Simulation summary

Within DFT-LDA, 4H-SnS2 in P63mc (+2% biaxial strain in the (0001) plane) is found to have a ΔE vs. the undeformed cell of 7.574 meV per atom and a mean in-plane normal stress in the tension-positive convention of 2.693 GPa.